1. GaN₃Sc₂ [P3̄m1], neutral O in an interstitial position (Oᵢ), 24-site supercell: DFT-PBE largest displacement magnitude among host-lattice atoms 0.593 Å
2. MgGeN2 [P3m1], neutral N vacancy (next to 1 Ge), 36-atom cell: DFT-PBEsol largest displacement magnitude among host-lattice atoms 0.112 Å
3. CoCuSi₄ [R3̄m], neutral Co self-interstitial (Coᵢ), 24-site supercell: DFT-PBE largest displacement magnitude among host-lattice atoms 2.372 Å
4. Si₄TaTi₃ [Pmmm], neutral N in an interstitial position (Nᵢ), 32-site supercell: DFT (r2SCAN) largest displacement magnitude among host-lattice atoms 0.252 Å
5. α-W, neutral B in an interstitial position (Bᵢ), 32-site supercell: DFT (r2SCAN) largest displacement magnitude among host-lattice atoms 0.377 Å
6. rock-salt NZr, neutral O in an interstitial position (Oᵢ), 32-site supercell: DFT-PBEsol largest displacement magnitude among host-lattice atoms 0.276 Å
7. Ga₄SSe₃ [P3m1], neutral S self-interstitial (Sᵢ), 32-atom simulation cell, -2.4% equibiaxial strain parallel to (0001): PBE+D3(BJ) largest displacement magnitude among host-lattice atoms 1.658 Å
8. AuCsSe [Cmcm], neutral Cu in an interstitial position (Cuᵢ), 24-site supercell: DFT-PBE largest displacement magnitude among host-lattice atoms 0.672 Å
9. BiGe₂S₅Sb [R3m], neutral Li in an interstitial position (Liᵢ), 36-site supercell: rev-vdW-DF2 largest displacement magnitude among host-lattice atoms 0.130 Å
10. SSeZn₂ [P4̄m2], neutral Zn self-interstitial (Znᵢ), 32-site supercell: DFT-PBE largest displacement magnitude among host-lattice atoms 0.123 Å
11. Y2GaInN4 [R-3m], neutral Y interstitial, 32-atom cell: DFT (r2SCAN) largest displacement magnitude among host-lattice atoms 4.651 Å
12. Mo₂S₃Se [P3m1], neutral Mo self-interstitial (Moᵢ), 24-site supercell: rev-vdW-DF2 largest displacement magnitude among host-lattice atoms 0.981 Å
13. AsGaInN [P3m1], neutral N-site vacancy (V_N), 36-site supercell: DFT-PBEsol largest displacement magnitude among host-lattice atoms 0.574 Å
14. SrAg4PSb [R3m], neutral Sb vacancy, 28-atom cell: DFT-PBEsol largest displacement magnitude among host-lattice atoms 0.940 Å
15. Zn6S5Se [P3m1], neutral Se interstitial, 36-atom cell: DFT-PBE largest displacement magnitude among host-lattice atoms 1.087 Å
16. Cr₂Si₂Th [I4/mmm], neutral Cr self-interstitial (Crᵢ), 25-site supercell: DFT-PBEsol largest displacement magnitude among host-lattice atoms 1.052 Å